Calculated properties

| Formula | Space group | Case | Theory | Remark | Result |
|---|---|---|---|---|---|
| fluorite-type CoSi2 | Fm-3m | -0.5% biaxial strain in the (111) plane | SevenNet-l3i5 (machine-learned potential) | without LO-TO splitting | highest-frequency Γ mode without LO–TO splitting 304 cm^-1 |
| In2CS | P3m1 | - | PET-OMat-S (machine-learned potential) | without LO-TO splitting | highest-frequency Γ mode without LO–TO splitting 505 cm^-1 |
| MgZnGe₂O₆ | R3 | +1.6% uniaxial strain parallel to [0001] | rigid-ion Morse (force field) | - | cell volume per atom 9.9 Å3/atom |
| Mg₂SnGeO₆ | R3 | - | rigid-ion Morse (force field) | - | cell volume per atom 10.5 Å3/atom |
| WMoRu6 | P-6m2 | -2% biaxial strain in the (0001) plane | PBEsol | - | strain perpendicular to the (0001) plane 1.298 % |
| V₂SSe₃ | P-3m1 | - | PBE | - | total magnetic moment per atom 0.29 μ_B/atom |
| CsPbSnI₅ | Fmmm | +1% uniaxial strain parallel to [010] | PBE | - | E(ε) − E(0) 0.284 meV atom⁻¹; tension-positive uniaxial stress 0.210 GPa |
| hafnium germanate | P4/nbm | - | HSE03 | - | calculated minimum vertical band gap 5.460 eV |
| P-gold(I) bromide | - | - | HSE06 | - | calculated E_gap 2.16 eV |
| MgZn₅S₄Te₂ | P3m1 | +4.5% (0001) biaxial strain | HSE06@PBE | - | calculated E_gap 1.26 eV |
| dhcp Al | P63/mmc | at 3 GPa | PBEsol | - | softest optical mode frequency at q = 0 (negative if unstable) 90.67 cm^-1 |
| NbCrSn | Ima2 | - | PBE | - | a-axis lattice constant 7.851 angstrom; cell parameter along the b axis 11.92 angstrom; length of lattice vector c 6.896 angstrom |